Computed values

LaRh5As3 (space group No. 63) was studied in r2SCAN, where its density equals 9.40 g/cm³, its energy above competing phases equals 75 meV/atom, its cohesive energy equals 5.16 eV/atom and its states at Fermi level equals 0.47 per eV per atom.